tetragonal vanadium trialuminide in #139, randomly placed V atoms on Al sites, D022 structure, 6.2 per 100 lattice sites, or 8% of the Al sites, begun with parallel moments
functional: LDA on PBEsol geometries
DOS at EF: 0.45 states/(eV atom)